First-principles data

PBEsol ΔSCF on r2SCAN+rVV10 geometries gives a surface Zn atom (bonded to 3 F and O, and to Cl of the adsorbate; 1.3 Å below the adsorbate-free surface's top heavy atom) beside intact adsorbed MoO2Cl2 on wurtzite ZnO(10-10) face after fluorination to 11.9 F atoms per nm² (θ = 0.75 nm⁻²) (remark: its lab check passed, but had no case like this; the surface is metastable, as it has a lower form; partly dissociated, with a bond stretched by over 18%; at best metastable, as a reacted form is lower; a bond of the surface opens) a core-level Zn 2p3/2 binding-energy shift (relative to the substrate's own line) of 0.28 eV.